Computed values

formula, symmetry, method, E_f [eV atom⁻¹]
PaNiBa2S5, "Cmc2_1, no. 36", r2SCAN+rVV10, -1.9